Relaxed structures from a DFT study of an As vacancy near the interface of pseudomorphic In0.5Ga0.5As on InP(001)

They can include metastable forms and reference structures, such as a clean host or a free molecule. Learned potentials proposed many of the starting structures, and made any amorphous part.

A periodic cell (As55Ga24In72P40, charge -3), relaxed in r2SCAN:
191
Lattice="11.8138 0 0 0 11.8138 0 0 0 35.5036" pbc="T T T"
As 4.365 1.577 0.765
As 10.272 1.58 0.764
As 1.522 4.348 0.764
As 7.431 4.348 0.764
As 4.365 7.485 0.765
As 10.272 7.483 0.764
As 1.524 10.255 0.764
As 7.428 10.254 0.763
In 5.895 0.009 2.217
In 11.804 0.012 2.213
Ga 2.942 2.964 2.245
Ga 8.85 2.965 2.246
In 5.897 5.917 2.215
In 11.802 5.916 2.217
Ga 2.943 8.872 2.247
Ga 8.847 8.87 2.242
As 1.587 1.478 3.688
As 7.494 1.477 3.685
As 4.289 4.459 3.684
As 10.196 4.459 3.691
As 1.586 7.385 3.687
As 7.493 7.385 3.688
As 4.29 10.365 3.691
As 10.193 10.367 3.678
Ga 2.934 0.016 5.179
Ga 8.844 0.014 5.172
In 5.888 2.968 5.155
In 11.797 2.967 5.164
Ga 2.937 5.922 5.174
Ga 8.842 5.924 5.18
In 5.891 8.875 5.165
In 11.792 8.879 5.151
As 4.297 1.494 6.621
As 10.205 1.484 6.619
As 1.568 4.458 6.621
As 7.471 4.452 6.618
As 4.294 7.396 6.622
As 10.201 7.408 6.618
As 1.557 10.363 6.616
As 7.477 10.365 6.62
In 5.885 0.022 8.125
In 11.788 0.018 8.134
Ga 2.93 2.975 8.097
Ga 8.835 2.967 8.089
In 5.885 5.926 8.125
In 11.793 5.941 8.118
Ga 2.918 8.88 8.088
Ga 8.84 8.89 8.101
As 10.191 4.445 9.529
As 4.264 10.35 9.536
As 1.571 1.518 9.559
As 7.48 1.511 9.559
As 4.282 4.441 9.562
As 1.565 7.429 9.569
As 7.472 7.431 9.551
As 10.199 10.34 9.575
Ga 2.916 0.013 11.042
In 11.784 2.997 11.049
Ga 2.922 5.934 11.042
Ga 8.841 5.934 11.008
In 5.851 8.892 11.042
Ga 8.836 0.022 11.051
In 5.878 2.974 11.069
In 11.796 8.891 11.109
As 4.283 1.474 12.495
As 10.187 1.532 12.468
As 1.556 4.485 12.508
As 7.457 4.509 12.469
As 4.275 7.399 12.505
As 10.18 7.37 12.498
As 1.545 10.425 12.543
As 7.419 10.383 12.466
Ga 8.746 2.96 13.938
Ga 8.783 8.889 13.935
In 5.938 0.101 14.047
Ga 2.934 2.978 13.953
In 5.865 5.928 14.021
Ga 2.922 8.904 13.975
In 11.716 0.089 14.084
In 11.781 5.939 14.05
Ga 10.304 10.155 15.312
As 1.601 1.555 15.441
As 4.314 4.38 15.437
As 10.202 4.364 15.422
As 7.469 7.406 15.43
As 4.346 10.312 15.431
As 7.701 1.38 15.466
As 1.563 7.466 15.485
In 6.018 2.858 16.816
Ga 8.866 5.895 16.838
Ga 2.962 11.812 16.837
Ga 2.955 5.906 16.852
In 11.73 2.868 17.023
In 5.998 8.938 17.019
In 11.734 8.93 17.048
As 10.122 1.165 18.189
As 7.699 10.568 18.165
As 4.431 1.349 18.311
As 1.547 4.501 18.327
As 7.477 4.475 18.323
As 4.393 7.284 18.323
As 10.263 7.225 18.406
As 1.586 10.454 18.398
In 2.998 2.921 19.845
In 8.974 2.856 19.8
In 8.791 8.891 19.829
In 6.033 11.699 19.82
In 11.775 0.094 19.877
In 5.938 5.876 19.899
In 2.998 8.854 19.893
In 0.018 5.858 19.955
P 7.402 1.474 21.349
P 1.509 1.489 21.393
P 4.459 4.389 21.382
P 10.354 4.357 21.408
P 1.492 7.392 21.396
P 7.393 7.377 21.394
P 4.5 10.311 21.386
P 10.367 10.3 21.358
In 5.944 2.917 22.837
In 2.977 5.889 22.823
In 8.881 5.881 22.82
In 0.006 8.862 22.85
In 2.993 11.797 22.81
In 8.883 11.794 22.79
In 0.033 2.928 22.876
In 5.933 8.837 22.87
P 10.347 1.443 24.341
P 4.451 1.458 24.34
P 7.403 4.414 24.339
P 4.441 7.36 24.349
P 10.349 7.364 24.338
P 1.506 10.333 24.333
P 7.416 10.334 24.34
P 1.505 4.427 24.352
In 2.977 2.939 25.801
In 8.88 2.935 25.795
In 0.015 5.899 25.801
In 5.925 5.887 25.8
In 2.966 8.849 25.799
In 8.88 8.848 25.798
In 0.02 11.796 25.797
In 5.929 11.799 25.796
P 1.489 1.467 27.294
P 7.397 1.466 27.298
P 4.446 4.421 27.301
P 10.35 4.421 27.294
P 1.487 7.377 27.3
P 7.395 7.374 27.294
P 4.445 10.329 27.294
P 10.354 10.327 27.299
In 0.011 2.945 28.758
In 5.92 2.943 28.762
In 2.964 5.899 28.762
In 8.871 5.898 28.76
In 0.011 8.852 28.765
In 5.918 8.851 28.758
In 2.965 11.806 28.76
In 8.874 11.805 28.762
P 10.338 1.482 30.25
P 1.488 4.419 30.25
P 7.395 10.325 30.249
P 4.431 1.481 30.251
P 7.396 4.419 30.251
P 4.431 7.389 30.25
P 10.336 7.388 30.251
P 1.489 10.327 30.251
In 2.958 2.951 31.742
In 8.865 2.951 31.742
In 0.004 5.904 31.702
In 5.911 5.904 31.702
In 2.958 8.858 31.743
In 8.864 8.858 31.743
In 0.005 11.812 31.703
In 5.912 11.81 31.702
P 1.47 1.457 33.206
P 7.376 1.456 33.205
P 4.435 4.456 33.206
P 10.342 4.456 33.205
P 1.469 7.363 33.206
P 7.376 7.363 33.206
P 4.435 10.363 33.205
P 10.342 10.363 33.206
In 2.951 0.004 34.714
In 8.858 0.004 34.715
In 5.904 2.956 34.663
In 11.811 2.957 34.662
In 2.951 5.911 34.715
In 8.858 5.91 34.713
In 5.903 8.863 34.662
In 11.811 8.863 34.663

A periodic cell (As55Ga24In72P40, charge -2, net moment 1 μB), relaxed in r2SCAN:
191
Lattice="11.8138 0 0 0 11.8138 0 0 0 35.5036" pbc="T T T"
As 4.366 1.575 0.767
As 10.273 1.575 0.767
As 1.524 4.343 0.767
As 7.431 4.344 0.767
As 4.366 7.482 0.767
As 10.272 7.481 0.767
As 7.429 10.25 0.766
As 1.524 10.251 0.767
In 5.895 0.003 2.214
In 11.803 0.004 2.215
Ga 2.942 2.958 2.247
Ga 8.849 2.959 2.246
In 5.896 5.911 2.215
In 11.801 5.91 2.214
Ga 2.942 8.866 2.247
Ga 8.847 8.864 2.245
As 1.587 1.47 3.693
As 7.494 1.468 3.689
As 4.29 4.453 3.691
As 10.196 4.452 3.693
As 1.586 7.376 3.689
As 7.493 7.375 3.694
As 4.29 10.36 3.693
As 10.194 10.358 3.687
Ga 2.936 0.007 5.18
Ga 8.842 0.005 5.175
In 5.889 2.958 5.155
In 11.796 2.959 5.16
Ga 2.935 5.914 5.176
Ga 8.842 5.912 5.181
In 5.889 8.867 5.161
In 11.792 8.866 5.152
As 4.301 1.483 6.629
As 10.205 1.476 6.625
As 1.568 4.445 6.626
As 7.475 4.436 6.628
As 4.293 7.39 6.628
As 10.205 7.39 6.626
As 1.559 10.35 6.62
As 7.475 10.351 6.627
In 5.886 0.009 8.128
In 11.789 0.006 8.126
Ga 2.931 2.965 8.095
Ga 8.837 2.951 8.097
In 5.884 5.914 8.117
In 11.792 5.918 8.123
Ga 2.917 8.87 8.091
Ga 8.84 8.871 8.095
As 1.57 1.503 9.56
As 7.488 1.489 9.575
As 4.284 4.431 9.562
As 10.195 4.42 9.554
As 1.56 7.417 9.574
As 7.474 7.411 9.553
As 4.263 10.341 9.552
As 10.199 10.327 9.569
Ga 2.917 0.014 11.041
Ga 2.92 5.922 11.031
Ga 8.835 5.916 11.012
In 5.858 8.874 11.037
In 5.88 2.961 11.058
In 11.787 2.959 11.065
In 11.782 8.876 11.099
Ga 8.843 11.801 11.056
As 4.289 1.466 12.499
As 10.198 1.473 12.509
As 1.558 4.471 12.504
As 7.467 4.476 12.475
As 4.28 7.382 12.496
As 10.17 7.366 12.508
As 1.543 10.4 12.541
As 7.423 10.359 12.483
Ga 2.945 2.981 13.942
In 5.94 0.091 14.046
Ga 8.757 2.934 13.95
In 5.857 5.9 13.999
In 11.767 5.913 14.028
Ga 8.732 8.821 13.958
Ga 2.948 8.904 13.956
In 0.002 0.097 14.122
Ga 10.198 10.217 15.306
As 4.313 4.376 15.439
As 10.201 4.355 15.423
As 1.576 7.446 15.43
As 7.424 7.375 15.445
As 4.347 10.31 15.43
As 7.699 1.365 15.478
As 1.63 1.589 15.479
Ga 2.994 0.015 16.839
In 6.025 2.865 16.83
Ga 8.857 5.887 16.824
Ga 2.955 5.905 16.862
In 11.72 2.882 17.044
In 0.038 8.916 17.021
In 5.985 8.944 17.032
As 7.697 10.579 18.148
As 10.112 1.173 18.188
As 4.436 1.369 18.322
As 1.54 4.517 18.328
As 7.478 4.49 18.328
As 4.381 7.292 18.325
As 10.25 7.288 18.337
As 1.588 10.501 18.393
In 8.971 2.869 19.807
In 8.785 8.919 19.831
In 6.043 11.721 19.822
In 11.756 0.116 19.892
In 2.992 2.939 19.856
In 0.014 5.912 19.927
In 5.933 5.888 19.905
In 2.989 8.863 19.897
P 7.407 1.487 21.35
P 1.504 1.503 21.388
P 4.458 4.401 21.381
P 10.356 4.398 21.376
P 1.485 7.412 21.393
P 7.395 7.393 21.381
P 4.498 10.329 21.367
P 10.364 10.31 21.359
In 5.942 2.928 22.842
In 2.973 5.902 22.825
In 8.879 5.898 22.82
In 2.992 11.81 22.811
In 8.883 11.807 22.8
In 0.028 2.96 22.862
In 0.001 8.877 22.862
In 5.929 8.852 22.864
P 4.449 1.468 24.335
P 10.35 1.467 24.326
P 1.502 4.441 24.345
P 7.404 4.427 24.331
P 4.44 7.374 24.338
P 10.346 7.374 24.336
P 1.508 10.347 24.328
P 7.412 10.344 24.333
In 0.019 0.001 25.792
In 2.974 2.949 25.8
In 8.879 2.947 25.795
In 0.013 5.909 25.804
In 5.924 5.899 25.797
In 2.966 8.86 25.8
In 8.875 8.859 25.8
In 5.927 11.808 25.799
P 1.489 1.477 27.291
P 7.397 1.475 27.291
P 4.445 4.43 27.294
P 10.35 4.429 27.291
P 1.488 7.386 27.295
P 7.394 7.381 27.29
P 4.445 10.337 27.291
P 10.355 10.339 27.288
In 0.01 2.952 28.76
In 5.919 2.95 28.76
In 2.964 5.906 28.762
In 8.87 5.905 28.761
In 0.009 8.862 28.761
In 5.917 8.857 28.76
In 2.964 11.812 28.761
In 8.873 11.812 28.76
P 4.432 1.486 30.247
P 10.339 1.486 30.248
P 1.489 4.424 30.248
P 7.396 4.423 30.248
P 4.431 7.393 30.248
P 10.338 7.393 30.247
P 1.489 10.332 30.248
P 7.397 10.33 30.246
In 0.004 0 31.703
In 5.912 -0.001 31.701
In 2.958 2.953 31.742
In 8.865 2.953 31.743
In 0.004 5.907 31.702
In 5.911 5.906 31.702
In 2.957 8.86 31.743
In 8.864 8.86 31.742
P 1.471 1.457 33.206
P 7.378 1.456 33.206
P 4.436 4.456 33.206
P 10.344 4.456 33.205
P 1.47 7.363 33.206
P 7.377 7.363 33.205
P 4.437 10.363 33.205
P 10.343 10.363 33.206
In 2.951 0.002 34.714
In 8.858 0.001 34.715
In 5.904 2.954 34.663
In 11.811 2.954 34.662
In 2.95 5.908 34.715
In 8.857 5.908 34.713
In 5.903 8.861 34.661
In 11.811 8.861 34.663

A periodic cell (As55Ga24In72P40, charge -2, net moment 1 μB), relaxed in r2SCAN:
191
Lattice="11.8138 0 0 0 11.8138 0 0 0 35.5036" pbc="T T T"
As 4.371 1.557 0.773
As 10.278 1.553 0.781
As 1.53 4.327 0.773
As 7.435 4.327 0.777
As 4.373 7.463 0.779
As 10.279 7.462 0.772
As 1.527 10.233 0.779
As 7.435 10.233 0.773
In 5.894 5.883 2.237
In 11.8 5.883 2.227
In 5.892 11.791 2.227
In 11.796 11.784 2.241
Ga 2.942 2.932 2.258
Ga 8.847 2.932 2.263
Ga 2.942 8.838 2.263
Ga 8.848 8.836 2.255
As 1.591 1.438 3.702
As 7.492 1.433 3.705
As 4.292 4.414 3.71
As 10.201 4.419 3.705
As 1.588 7.339 3.704
As 7.502 7.344 3.706
As 4.292 10.328 3.706
As 10.193 10.31 3.713
In 5.883 2.91 5.186
In 11.795 2.918 5.177
Ga 2.93 5.868 5.199
Ga 8.847 5.875 5.2
In 5.894 8.831 5.174
In 11.788 8.806 5.187
Ga 2.929 11.78 5.197
Ga 8.832 11.771 5.197
As 10.209 1.42 6.628
As 7.484 4.39 6.639
As 4.298 7.347 6.63
As 1.554 10.306 6.635
As 4.289 1.432 6.656
As 1.566 4.39 6.654
As 10.215 7.317 6.673
As 7.465 10.307 6.661
Ga 2.911 2.897 8.139
Ga 8.843 2.888 8.099
In 5.882 5.864 8.12
Ga 2.918 8.817 8.098
Ga 8.852 8.827 8.125
In 11.783 5.817 8.194
In 5.852 11.76 8.174
In 11.775 11.761 8.152
As 1.557 1.418 9.612
As 7.473 1.454 9.574
As 10.223 4.253 9.622
As 4.287 4.377 9.569
As 7.488 7.339 9.557
As 1.579 7.352 9.572
As 4.212 10.288 9.598
As 10.193 10.283 9.609
Ga 8.86 5.815 10.985
Ga 2.924 5.851 11.041
In 5.854 8.81 11.012
In 5.868 2.909 11.074
In 0.051 8.857 11.103
Ga 8.815 11.797 11.069
In 11.768 2.752 11.225
Ga 2.821 11.719 11.156
As 10.212 7.284 12.39
As 7.418 10.308 12.44
As 4.264 1.431 12.51
As 1.57 4.379 12.514
As 7.481 4.416 12.484
As 4.29 7.334 12.486
As 10.207 1.199 12.729
As 1.366 10.425 12.724
Ga 9.064 8.985 13.804
Ga 8.844 2.909 13.913
Ga 2.904 8.886 13.87
Ga 2.878 2.871 14.015
In 11.79 5.893 13.956
In 5.954 5.953 13.996
In 5.894 11.797 13.977
In 10.742 10.956 14.661
As 1.41 1.304 15.236
As 7.62 7.522 15.316
As 7.463 1.544 15.418
As 4.299 4.426 15.38
As 10.213 4.378 15.406
As 1.605 7.413 15.376
As 4.284 10.303 15.409
Ga 9.088 0.139 16.712
In 0.073 9.119 16.698
Ga 2.915 0.1 16.751
In 0.11 2.923 16.814
Ga 2.982 5.948 16.824
Ga 8.907 5.988 16.769
In 5.997 8.924 16.844
In 5.907 3.03 16.91
As 10.354 7.454 18.169
As 7.577 10.545 18.203
As 4.375 1.418 18.295
As 1.565 4.566 18.29
As 7.492 4.614 18.294
As 4.418 7.357 18.281
As 1.6 10.513 18.328
As 10.32 1.513 18.36
In 5.988 0.051 19.834
In 2.979 3.002 19.849
In 0.028 6.029 19.815
In 3.009 8.924 19.848
In 8.898 8.929 19.79
In 0.026 0.066 19.898
In 8.899 3.066 19.88
In 5.935 5.971 19.892
P 1.509 7.465 21.349
P 7.422 7.477 21.341
P 4.507 10.386 21.346
P 1.501 1.556 21.378
P 7.412 1.562 21.354
P 4.468 4.461 21.362
P 10.397 4.536 21.354
P 10.369 10.362 21.356
In 2.999 0.051 22.801
In 8.89 0.053 22.801
In 0.027 3.033 22.837
In 5.934 2.999 22.85
In 2.978 5.957 22.805
In 8.891 5.986 22.814
In 0.03 8.913 22.841
In 5.949 8.918 22.843
P 4.455 1.516 24.329
P 10.361 1.53 24.308
P 1.512 4.492 24.328
P 7.421 4.491 24.314
P 4.458 7.426 24.311
P 10.365 7.437 24.333
P 1.52 10.393 24.313
P 7.425 10.397 24.327
In 0.026 0.047 25.778
In 5.931 0.039 25.798
In 2.974 2.994 25.795
In 8.881 2.996 25.788
In 5.928 5.947 25.788
In 0.021 5.95 25.799
In 2.978 8.899 25.788
In 8.886 8.909 25.802
P 1.496 1.511 27.282
P 7.407 1.515 27.283
P 4.455 4.467 27.282
P 10.359 4.465 27.283
P 1.501 7.421 27.284
P 7.404 7.419 27.282
P 4.454 10.371 27.283
P 10.368 10.383 27.282
In 2.966 0.025 28.759
In 8.876 0.029 28.76
In 0.013 2.978 28.759
In 5.921 2.98 28.759
In 2.968 5.933 28.761
In 8.873 5.933 28.76
In 0.016 8.889 28.758
In 5.92 8.884 28.76
P 4.438 1.505 30.244
P 10.346 1.507 30.247
P 1.496 4.443 30.244
P 7.403 4.443 30.245
P 4.439 7.412 30.245
P 10.347 7.413 30.242
P 1.497 10.351 30.246
P 7.404 10.351 30.242
In 0.005 0.01 31.708
In 5.911 0.01 31.706
In 2.958 2.963 31.747
In 8.865 2.964 31.747
In 0.004 5.917 31.706
In 5.912 5.917 31.707
In 2.959 8.87 31.747
In 8.866 8.871 31.746
P 1.476 1.459 33.209
P 7.383 1.459 33.207
P 4.442 4.458 33.208
P 10.349 4.457 33.209
P 1.477 7.366 33.207
P 7.383 7.366 33.207
P 4.441 10.365 33.209
P 10.348 10.365 33.208
In 5.903 2.949 34.672
In 11.808 2.945 34.675
In 2.95 5.902 34.724
In 8.855 5.9 34.723
In 5.902 8.853 34.672
In 11.81 8.855 34.672
In 2.947 11.807 34.725
In 8.856 11.808 34.724

A periodic cell (As55Ga24In72P40, charge -1), relaxed in r2SCAN:
191
Lattice="11.8138 0 0 0 11.8138 0 0 0 35.5036" pbc="T T T"
As 10.279 1.55 0.778
As 4.373 1.554 0.769
As 1.532 4.323 0.77
As 7.437 4.322 0.774
As 4.373 7.459 0.776
As 10.28 7.459 0.769
As 1.528 10.227 0.775
As 7.436 10.229 0.77
Ga 2.945 2.929 2.25
In 5.897 5.88 2.227
In 11.803 5.88 2.219
Ga 8.851 8.833 2.247
In 5.894 11.788 2.218
In 11.797 11.779 2.231
Ga 8.85 2.928 2.257
Ga 2.943 8.835 2.256
As 1.595 1.43 3.691
As 7.495 1.428 3.699
As 4.295 4.412 3.703
As 10.204 4.417 3.699
As 1.591 7.335 3.699
As 7.505 7.34 3.698
As 4.295 10.325 3.699
As 10.193 10.308 3.706
In 5.888 2.909 5.169
In 11.8 2.909 5.156
Ga 2.935 5.867 5.186
Ga 8.85 5.873 5.187
In 5.897 8.827 5.158
In 11.789 8.805 5.172
Ga 2.934 11.778 5.184
Ga 8.834 11.766 5.187
As 4.297 1.429 6.646
As 10.213 1.417 6.616
As 1.574 4.378 6.635
As 7.487 4.389 6.627
As 4.305 7.347 6.621
As 1.557 10.303 6.622
As 10.216 7.318 6.664
As 7.465 10.299 6.654
Ga 2.925 2.9 8.116
Ga 8.848 2.89 8.075
In 5.889 5.863 8.104
Ga 2.923 8.818 8.076
Ga 8.847 8.82 8.112
In 11.78 11.757 8.13
In 11.787 5.805 8.157
In 5.857 11.756 8.159
As 1.6 7.322 9.537
As 1.555 1.43 9.59
As 7.482 1.456 9.555
As 10.221 4.261 9.601
As 4.3 4.373 9.561
As 7.489 7.33 9.557
As 4.214 10.287 9.591
As 10.191 10.286 9.591
Ga 2.94 5.845 11.029
Ga 8.865 5.807 10.981
In 0.018 8.784 11.018
In 5.857 8.807 11.002
Ga 8.817 11.807 11.044
In 5.884 2.906 11.057
Ga 2.848 11.761 11.109
In 11.779 2.786 11.189
As 10.2 7.283 12.397
As 7.423 10.318 12.416
As 4.275 1.438 12.508
As 1.578 4.391 12.511
As 7.496 4.393 12.495
As 4.308 7.32 12.488
As 1.435 10.312 12.601
As 10.232 1.224 12.691
Ga 9.13 9.089 13.778
Ga 8.905 2.921 13.919
In 11.809 5.919 13.946
Ga 2.914 8.822 13.893
Ga 2.893 2.885 13.997
In 5.994 5.963 13.995
In 5.868 11.746 13.951
In 11.173 10.946 14.321
As 1.437 1.305 15.232
As 7.663 7.567 15.289
As 7.48 1.5 15.387
As 4.311 4.44 15.375
As 10.218 4.414 15.406
As 1.552 7.456 15.428
As 4.255 10.297 15.409
In 0.008 9.288 16.668
Ga 2.913 0.096 16.782
In 0.104 2.937 16.765
Ga 2.958 5.947 16.823
Ga 8.91 6.031 16.774
In 5.948 8.866 16.796
In 5.911 3.035 16.908
Ga 8.678 0.332 17.132
As 10.374 7.504 18.146
As 4.378 1.43 18.298
As 1.545 4.55 18.285
As 7.505 4.618 18.281
As 4.404 7.333 18.29
As 7.444 10.445 18.32
As 10.36 1.507 18.375
As 1.616 10.51 18.359
In 0.02 6.043 19.8
In 8.928 8.886 19.846
In 0.044 0.026 19.948
In 5.906 0.066 19.921
In 2.969 3.005 19.858
In 8.887 3.078 19.896
In 5.933 5.951 19.897
In 3.007 8.904 19.868
P 10.401 4.539 21.346
P 1.496 1.559 21.389
P 7.409 1.561 21.36
P 4.462 4.454 21.366
P 1.5 7.451 21.354
P 7.41 7.457 21.355
P 4.473 10.363 21.393
P 10.361 10.356 21.386
In 2.975 0.048 22.836
In 8.879 0.053 22.829
In 2.973 5.949 22.819
In 8.884 5.969 22.83
In 0.021 3.035 22.851
In 5.926 2.999 22.866
In 0.03 8.895 22.864
In 5.95 8.905 22.872
P 4.451 1.511 24.336
P 10.358 1.53 24.315
P 1.509 4.487 24.336
P 7.415 4.482 24.324
P 4.451 7.416 24.322
P 10.358 7.423 24.339
P 1.505 10.382 24.331
P 7.421 10.39 24.339
In 0.014 0.043 25.796
In 5.924 0.033 25.812
In 2.97 2.989 25.809
In 8.876 2.99 25.805
In 0.017 5.943 25.814
In 5.923 5.94 25.804
In 2.974 8.891 25.805
In 8.884 8.899 25.816
P 1.492 1.505 27.287
P 7.402 1.507 27.289
P 4.451 4.46 27.289
P 10.356 4.459 27.291
P 1.496 7.414 27.291
P 7.401 7.412 27.287
P 4.449 10.364 27.29
P 10.362 10.376 27.29
In 2.963 0.019 28.768
In 8.871 0.023 28.771
In 0.01 2.972 28.768
In 5.918 2.974 28.769
In 2.965 5.927 28.77
In 8.87 5.927 28.769
In 0.013 8.884 28.768
In 5.918 8.879 28.768
P 4.436 1.499 30.247
P 10.344 1.5 30.249
P 1.494 4.436 30.247
P 7.401 4.437 30.248
P 4.437 7.406 30.248
P 10.344 7.408 30.246
P 1.495 10.345 30.25
P 7.401 10.344 30.247
In 0.004 0.005 31.711
In 5.91 0.004 31.71
In 0.003 5.912 31.709
In 5.911 5.912 31.71
In 2.957 2.958 31.751
In 8.864 2.959 31.751
In 2.958 8.866 31.75
In 8.864 8.866 31.75
P 1.475 1.453 33.209
P 7.383 1.454 33.207
P 4.442 4.454 33.208
P 10.349 4.452 33.21
P 1.477 7.36 33.207
P 7.382 7.36 33.208
P 4.44 10.36 33.21
P 10.348 10.361 33.209
In 5.904 2.945 34.669
In 11.809 2.941 34.673
In 2.951 5.898 34.721
In 8.856 5.896 34.721
In 5.902 8.849 34.67
In 11.811 8.85 34.668
In 2.947 11.803 34.724
In 8.857 11.805 34.722

A periodic cell (As55Ga24In72P40, charge -1), relaxed in r2SCAN:
191
Lattice="11.8138 0 0 0 11.8138 0 0 0 35.5036" pbc="T T T"
As 4.377 1.562 0.778
As 10.285 1.56 0.781
As 1.537 4.33 0.78
As 7.442 4.332 0.779
As 4.379 7.468 0.78
As 10.285 7.467 0.778
As 1.533 10.239 0.782
As 7.445 10.235 0.782
In 0.001 5.895 2.229
In 5.906 5.894 2.234
In 5.906 11.802 2.228
In 11.81 11.8 2.239
Ga 2.955 2.941 2.264
Ga 8.86 2.941 2.261
Ga 2.955 8.849 2.262
Ga 8.865 8.845 2.265
As 1.605 1.446 3.716
As 7.509 1.445 3.711
As 4.307 4.428 3.72
As 10.215 4.43 3.711
As 1.606 7.351 3.711
As 7.513 7.35 3.716
As 4.308 10.338 3.711
As 10.215 10.327 3.724
In 0 2.936 5.179
In 5.908 2.93 5.185
Ga 2.952 5.89 5.205
Ga 8.864 5.884 5.203
In 0.013 8.836 5.192
In 5.91 8.845 5.177
Ga 2.954 11.792 5.205
Ga 8.849 11.787 5.201
As 10.232 1.435 6.641
As 4.32 1.448 6.663
As 1.585 4.414 6.661
As 7.506 4.399 6.66
As 4.322 7.368 6.654
As 10.228 7.357 6.661
As 1.61 10.31 6.67
As 7.476 10.326 6.67
Ga 2.946 2.924 8.123
Ga 8.866 2.892 8.115
In 5.913 5.889 8.13
Ga 8.866 8.849 8.119
In 11.811 11.775 8.145
In 11.809 5.88 8.164
Ga 2.984 8.84 8.157
In 5.869 11.775 8.19
As 1.601 1.436 9.597
As 7.512 1.429 9.611
As 10.229 4.336 9.586
As 4.316 4.397 9.572
As 1.589 7.394 9.601
As 7.505 7.382 9.577
As 10.221 10.299 9.607
As 4.305 10.293 9.701
Ga 2.966 5.9 11.025
Ga 8.861 5.856 10.988
In 0.006 2.867 11.104
In 5.898 2.913 11.055
In 0.02 8.87 11.129
Ga 8.867 11.762 11.111
In 6.011 8.862 11.167
Ga 2.863 11.766 11.16
As 10.256 7.252 12.445
As 4.346 1.404 12.527
As 1.636 4.386 12.473
As 7.464 4.458 12.472
As 4.295 7.39 12.499
As 10.227 1.397 12.593
As 7.691 10.247 12.692
As 1.385 10.439 12.726
Ga 2.965 2.909 13.94
Ga 8.848 2.989 13.89
Ga 2.893 8.881 13.924
In 0.054 5.844 13.953
In 5.87 5.907 13.983
In 5.966 11.749 14.01
Ga 9.19 8.676 14.178
In 11.388 11.761 14.548
As 1.574 1.503 15.406
As 7.52 1.552 15.387
As 4.268 4.413 15.414
As 10.21 4.406 15.411
As 7.493 7.36 15.416
As 1.533 7.46 15.399
As 4.287 10.304 15.416
In 11.244 8.963 16.22
Ga 9.171 0.216 16.679
Ga 2.944 5.993 16.836
Ga 2.858 11.775 16.84
In 5.87 2.948 16.91
In 0.071 3.033 16.906
Ga 8.827 5.884 16.861
In 5.979 8.925 16.88
As 1.286 10.301 18.057
As 7.632 10.558 18.14
As 10.272 7.377 18.188
As 4.329 1.345 18.296
As 7.406 4.521 18.337
As 1.585 4.603 18.34
As 4.39 7.365 18.294
As 10.34 1.52 18.385
In 2.845 8.935 19.728
In 5.987 0.014 19.815
In 11.81 6.023 19.846
In 8.868 8.913 19.788
In 0.052 11.782 19.832
In 2.97 2.964 19.862
In 8.847 3.019 19.914
In 5.886 5.956 19.91
P 4.429 10.342 21.248
P 1.469 1.501 21.337
P 10.363 4.503 21.346
P 1.476 7.467 21.344
P 7.388 7.463 21.328
P 10.349 10.346 21.336
P 7.378 1.51 21.366
P 4.438 4.435 21.368
In 2.987 0.022 22.771
In 8.873 0.013 22.808
In 0.002 2.986 22.817
In 2.942 5.944 22.799
In 8.862 5.97 22.808
In 5.875 8.9 22.799
In 11.811 8.904 22.844
In 5.909 2.975 22.857
P 4.427 1.487 24.313
P 10.338 1.503 24.3
P 1.48 4.461 24.302
P 7.4 4.472 24.304
P 4.426 7.408 24.298
P 10.338 7.418 24.322
P 1.504 10.38 24.296
P 7.372 10.362 24.294
In 0.013 0.03 25.774
In 5.911 0.018 25.788
In 2.951 2.976 25.782
In 8.865 2.98 25.783
In -0.001 5.928 25.787
In 5.907 5.934 25.779
In 2.955 8.886 25.783
In 8.848 8.891 25.786
P 1.48 1.498 27.275
P 7.388 1.497 27.269
P 10.342 4.45 27.276
P 4.435 4.451 27.267
P 1.48 7.403 27.27
P 7.382 7.402 27.274
P 4.435 10.355 27.276
P 10.343 10.364 27.261
In 5.907 2.969 28.75
In 11.811 8.878 28.746
In 2.955 0.015 28.755
In 8.865 0.018 28.752
In 0.001 2.969 28.756
In 2.955 5.922 28.752
In 8.86 5.923 28.755
In 5.906 8.875 28.757
P 4.429 1.496 30.238
P 10.335 1.496 30.241
P 1.487 4.435 30.239
P 7.391 4.433 30.238
P 4.427 7.401 30.24
P 10.335 7.404 30.236
P 1.483 10.339 30.236
P 7.395 10.342 30.236
In 0 0.006 31.703
In 5.908 0.007 31.703
In 2.954 2.96 31.743
In 8.86 2.96 31.744
In 0 5.915 31.702
In 5.907 5.913 31.704
In 2.952 8.867 31.743
In 8.861 8.868 31.741
P 1.474 1.456 33.206
P 7.381 1.456 33.209
P 4.439 4.455 33.208
P 10.347 4.455 33.207
P 1.473 7.364 33.208
P 7.381 7.364 33.206
P 4.439 10.362 33.208
P 10.346 10.362 33.208
In 0 2.95 34.672
In 5.907 2.951 34.671
In 2.953 5.904 34.723
In 8.86 5.904 34.721
In 0 8.859 34.672
In 5.908 8.858 34.672
In 2.952 11.811 34.723
In 8.86 11.81 34.724
